Computed values

Ba4SSe3 [P4/mmm] by DD-RSH-CAM → calculated direct gap Eg,dir 3.520 eV
zinc hexafluorostannate (ZnSnF6) [P312] by QSGW → calculated direct gap Eg,dir 10.22 eV
MgCd4S2Se3 [R3m], -3% uniaxial strain along [0001] by HSE06 → calculated direct gap Eg,dir 1.895 eV, elastic strain energy 5.046 meV atom⁻¹, uniaxial tensile stress (negative in compression) -1.948 GPa
LaYCN2O2 [P3m1] by WC → calculated direct gap Eg,dir 3.885 eV